Calculations on a Vac_Ga-Te_As pair in ZB gallium monoarsenide (charge 0, spin 1, about C3v symmetry, nucleus: Te with 3 Ga at 2.64 Å, part of the defect, 3.68 Å from the atom with the most spin) with DD-PBE0 on HSE06 geometries (remark: the ground state is unsure; probably depends on the cell's size; rough, as it's sensitive to the k-mesh; the isotropic part lacks core polarization) yield an isotropic hyperfine constant a_iso of tellurium-125 of 27.5 MHz and an anisotropic ¹²⁵Te hyperfine constant b (A∥ = a + 2b) of 4.58 MHz. Calculations on Te on O's site in monoclinic HfO2 (P21/c) (charge -1, spin 1/2, on the O site with 3 Hf at a mean 2.08 Å, about C1 symmetry, nucleus: Te with 4 Hf at 2.58 to 2.91 Å and 4 O at 2.68 to 2.95 Å, part of the defect, 2.58 Å from the atom with the most spin) with PBEsol on HSE06 geometries (remark: the isotropic part lacks core polarization; in a test radical the isotropic part was over 25% off the all-electron value) yield an isotropic hyperfine constant a_iso of tellurium-125 of 58.9 MHz and an anisotropic ¹²⁵Te hyperfine constant b (A∥ = a + 2b) of 3.72 MHz.